DFT results

r²SCAN+rVV10 gives K3SnSe3 (space group P21/c) a G-modulus of 11.4 GPa, a Young's modulus of 28.9 GPa, a Poisson's coefficient ν of 0.26, a crystal density of 3.42 g/cm³, a bulk modulus of 20.2 GPa and a universal elastic anisotropy (AU) of 0.17. Experiment gives K3SnSe3 (monoclinic) a density of 3.395 g/cm³ (203 K, X-ray density).
r2SCAN gives La3InB (space group Pm-3m) a G-modulus of 24.8 GPa, a Young's modulus of 63.0 GPa, a Poisson's coefficient ν of 0.27, a crystal density of 5.89 g/cm³, a bulk modulus of 46.3 GPa and a universal elastic anisotropy (AU) of 0.06.
r2SCAN predicts that RhSc3Si3 (space group Pnma) has a G-modulus of 81.6 GPa, a Young's modulus of 202 GPa, a Poisson's coefficient ν of 0.23, a crystal density of 4.47 g/cm³, a bulk modulus of 127 GPa and a universal elastic anisotropy (AU) of 0.10.
r2SCAN gives ScHf2Ga2 (space group P4/mbm) a G-modulus of 73.6 GPa, a Young's modulus of 182 GPa, a Poisson's coefficient ν of 0.24, a crystal density of 9.26 g/cm³, a bulk modulus of 115 GPa and a universal elastic anisotropy (AU) of 0.69.
r2SCAN predicts that lanthanum niobate (space group I4_1/amd) has a G-modulus of 35.3 GPa, a Young's modulus of 96.0 GPa, a Poisson's coefficient ν of 0.36, a crystal density of 4.96 g/cm³, a bulk modulus of 114 GPa and a universal elastic anisotropy (AU) of 3.6. Experimentally, LaNbO4 (C2/c) has a bulk modulus of 111 GPa. Experimentally, LaNbO4 (monoclinic, C2/c) has a density of 5.906 g/cm³ (powder, X-ray density, XRD unit cell).
r2SCAN predicts that 6H-perovskite MgBa3Sb2O9 has a G-modulus of 57.5 GPa, a Young's modulus of 147 GPa, a Poisson's coefficient ν of 0.28, a crystal density of 6.36 g/cm³, a bulk modulus of 111 GPa and a universal elastic anisotropy (AU) of 0.54.
r²SCAN+rVV10 gives antifluorite K2Se (space group Fm-3m) a G-modulus of 8.6 GPa, a Young's modulus of 22.4 GPa, a Poisson's coefficient ν of 0.30, a crystal density of 2.35 g/cm³, a bulk modulus of 18.6 GPa and a universal elastic anisotropy (AU) of 0.06. Experimentally, it has a density of 2.29 g/cm³.
r²SCAN+rVV10 gives Ni2Ca3Ba (space group C2/m) a G-modulus of 11.6 GPa, a Young's modulus of 28.9 GPa, a Poisson's coefficient ν of 0.25, a crystal density of 3.29 g/cm³, a bulk modulus of 18.2 GPa and a universal elastic anisotropy (AU) of 0.74.
r2SCAN predicts that lead tellurite (space group P4_1) has a G-modulus of 21.0 GPa, a Young's modulus of 52.6 GPa, a Poisson's coefficient ν of 0.25, a crystal density of 7.37 g/cm³, a bulk modulus of 35.8 GPa and a universal elastic anisotropy (AU) of 1.7. Experiment gives PbTeO3 (tetragonal) a density of 7.54 g/cm³ (calculated from X-ray cell).
r2SCAN predicts that Nb14S5 (space group Pnma) has a G-modulus of 88.1 GPa, a Young's modulus of 230 GPa, a Poisson's coefficient ν of 0.30, a crystal density of 7.76 g/cm³, a bulk modulus of 196 GPa and a universal elastic anisotropy (AU) of 0.03.
r2SCAN predicts that Zr4IrZn3 (space group Pmmm) has a G-modulus of 41.8 GPa, a Young's modulus of 113 GPa, a Poisson's coefficient ν of 0.35, a crystal density of 8.59 g/cm³, a bulk modulus of 130 GPa and a universal elastic anisotropy (AU) of 2.7.
r2SCAN predicts that Cr8VTa3 (space group P3m1) has a G-modulus of 84.8 GPa, a Young's modulus of 229 GPa, a Poisson's coefficient ν of 0.35, a crystal density of 10.5 g/cm³, a bulk modulus of 255 GPa and a universal elastic anisotropy (AU) of 0.13.